Calculated properties

1. trigonal Ga$_{4}$In$_{2}$P$_{3}$Sb$_{3}$ in P3m1, No. 156, neutral In-site vacancy (V$_\text{In}$) (next to 3 P and 1 Sb), simulation box of 48 atoms: DFT-PBEsol (remark: doubtful: the moment doesn't fit the electron count, so bands are partly filled on this k-mesh) net spin magnetization integrated over the cell 0.654 μ_B, largest atomic spin magnetic moment 0.042 μ_B
2. orthorhombic Ga$_{6}$Ir$_{2}$CeLa in Amm2, No. 38: DFT-r2SCAN ρ$_{calc}$ 9.239 g/cm^3, average distance from each atom to its closest neighbor 2.597 angstrom, lattice constant a 6.071 angstrom, unit-cell edge length b 6.074 angstrom, lattice parameter c 10.55 angstrom, average bond length from Ce to its 16 closest atoms 3.335 angstrom
3. Mg4Y5Ag in P4/mmm, La substituting for Y (site 3 of 3), 1 in 20: DFT-r2SCAN substitution energy E$_{sub}$ 0.11 eV
4. triclinic BiSrNO$_{5}$ in P1, No. 1: DD-r2SCANH computed largest energy gap near the Fermi level 4.833 eV, computed energy separation between the highest filled and lowest empty states 4.833 eV
5. tetragonal ScSr$_{2}$O$_{3}$F in P4/nmm, No. 129, neutral Sr-site vacancy (V$_\text{Sr}$) (22-fold site), simulation box of 28 atoms: DFT-r2SCAN average displacement of first-nearest-neighbor atoms away from the defect site 0.075 angstrom, max. displacement of host atoms 0.095 angstrom
6. SrCaMg4As2P2 in Cmmm: DFT (LDA) (remark: doubtful: it includes the strain energy of another functional's geometry) ΔE$_{mix}$ vs. Cmmm SrMg$_{2}$AsP and Cmmm CaMg$_{2}$AsP 1.569 meV atom⁻¹
7. tetragonal AlZr$_{4}$As in P4/mcc, No. 124: HISS DOS within ~0.4 eV of E$_{F}$ 0.471 states/eV per atom
8. Y8BTe4S3 in R-3m, C substituting for S, 1 in 6: r2SCAN+SOC (remark: doubtful: it includes the strain energy of another functional's geometry) substitution energy E$_{sub}$ 3.25 eV
9. Y6In3O2 in I4/mmm, (101) surface, 13.7 Å film: MS1 (remark: doubtful: it includes the strain energy of another functional's geometry) γ$_{surf}$ 0.99 J/m2
10. trigonal PdCo$_{6}$Fe in P3m1, No. 156: PET-OMat-S (machine-learned potential) lowest ω$_{opt}$(Γ) (< 0 if imaginary) 42.17 cm⁻¹
11. trigonal In$_{2}$AgSc$_{3}$ in P$\bar{3}$m1, No. 164, substitutional Au on the Ag site (Au$_\text{Ag}$), substitution level 1/6: MS-PBEl DOS within ~0.4 eV of E$_{F}$ 0.736 states/eV per atom
12. Ba4Mg3Ag in P4/mmm, Pb substituting for Mg (14-fold site), 1 in 12: DFT-r2SCAN lattice constant a 4.236 angstrom, lattice parameter c 17.65 angstrom, avg. dopant–NN distance (14 neighbors) 3.965 angstrom, relative change in volume per atom -0.599 %